Simulation summary

rVV10 gives a two-dimensional (2D) nanosheet of trigonal FeNiTe (iron nickel telluride) in P3̄m1 (1L nanosheet) a formation energy from the elements of 0.03 eV atom⁻¹. optB88-vdW gives tetragonal Sc-Rh-Ga compound Sc₃RhGa₂ in P4/mmm (remark: doubtful: it includes the strain energy of another functional's geometry) a formation energy from the elements of -0.78 eV atom⁻¹. r²SCAN+D3(BJ) gives a sheet of PuI3 in Cmcm (1 layer) a formation energy from the elements of -1.64 eV atom⁻¹. DFT (r2SCAN) predicts that monoclinic Zr₂IrP (zirconium iridium phosphide) in P2₁/m has a formation energy from the elements of -1.20 eV atom⁻¹. r²SCAN-L predicts that monoclinic Sb₂Sc₃Te in C2/m (remark: doubtful: it includes the strain energy of another functional's geometry) has a formation energy from the elements of -1.14 eV atom⁻¹. hybrid DFT (HSE06) predicts that orthorhombic MnFeGe (manganese iron germanide) in Pnma (remark: doubtful: it includes the strain energy of another functional's geometry) has a formation energy from the elements of 0.01 eV atom⁻¹. hybrid DFT (HSE06) gives orthorhombic Al₂InPdRh₂Zr₃ in Amm2 a formation energy from the elements of -0.96 eV atom⁻¹. PET-MAD-S 1.6 (machine-learned potential) gives tetragonal W-Pt-Cu compound WPt₂Cu in P4/mmm a formation energy from the elements of -0.28 eV atom⁻¹. PET-OMat-S (machine-learned potential) predicts that Y2InN in Cmcm has a formation energy from the elements of -1.12 eV atom⁻¹. DFT (PBEsol) gives trigonal Al₆P₅Sb in P3m1 a formation energy from the elements of -0.45 eV atom⁻¹. rev-vdW-DF2 predicts that orthorhombic Hf₂MoPtSi₂ (hafnium molybdenum platinum silicide) in Pmc2₁ (remark: doubtful: it includes the strain energy of another functional's geometry) has a formation energy from the elements of -0.80 eV atom⁻¹. PET-OMat-S (machine-learned potential) gives tetragonal In-Sn compound InSn in I4₁/amd a formation energy from the elements of 0.00 eV atom⁻¹. DFT (PBEsol) gives rhombohedral GeHfO₃ in R3m a formation energy from the elements of -2.51 eV atom⁻¹. hybrid DFT (HSE06) predicts that orthorhombic Co₄Ge₃SiV₂ in Amm2 (remark: doubtful: the cell isn't fully relaxed) has a formation energy from the elements of -0.10 eV atom⁻¹. PET-OMat-S (machine-learned potential) gives hexagonal Pd-Cd compound PdCd₃ in P6₃/mmc a formation energy from the elements of -0.23 eV atom⁻¹. PBEsol+D3(BJ) predicts that Sr2Ga3 in Fdd2 (remark: doubtful: it includes the strain energy of another functional's geometry) has a formation energy from the elements of -0.45 eV atom⁻¹. DFT (PBEsol) gives monoclinic Ba-Ca-Zn compound BaCaZn in C2/m a formation energy from the elements of -0.09 eV atom⁻¹. DFT (LDA) predicts that orthorhombic Rh-Sn compound Rh₂Sn in Pnma (remark: doubtful: it includes the strain energy of another functional's geometry) has a formation energy from the elements of -0.37 eV atom⁻¹. hybrid DFT (HSE06) predicts that rhombohedral MgCdTe₂ (magnesium cadmium telluride) in R3m has a formation energy from the elements of -0.82 eV atom⁻¹. r²SCAN+SOC predicts that tetragonal MgLaSi₂ (magnesium lanthanum silicide) in I4₁/amd (remark: doubtful: it includes the strain energy of another functional's geometry) has a formation energy from the elements of -0.63 eV atom⁻¹. DFT (PBEsol) gives Ti3GeC in Cmcm a formation energy from the elements of -0.86 eV atom⁻¹. hybrid DFT (HSE06) predicts that In10AlGaP12 in Cm has a formation energy from the elements of -0.36 eV atom⁻¹. DFT (LDA) gives cubic Ni-In-Sn compound Ni₂InSn₃ in Pn3̄m a formation energy from the elements of -0.13 eV atom⁻¹. r²SCAN+rVV10 predicts that rhombohedral Ni-Ag-Cu compound NiAg₂Cu₅ in R3m (remark: doubtful: it includes the strain energy of another functional's geometry) has a formation energy from the elements of 0.15 eV atom⁻¹.